Calculated properties

Within rev-vdW-DF2, the band of the O-H stretch of hydrogen-bonded OH bonded to Si (the lower in wavenumber of 2 such; one mode per cell) at the reacting site after the step O-MoCl4* + H2O → O-MoCl3(OH)* + HCl (earlier: MoCl5 binds at O-H and loses Cl as HCl) on hydroxylated α-cristobalite SiO2(101) (single silanols, 4.9 OH/nm²) (1.6 nm² surface cell) (remark: such values missed their lab check in r2SCAN+rVV10; the product may have lower forms) is found to have a wave number (harmonic) of 3433 1/cm.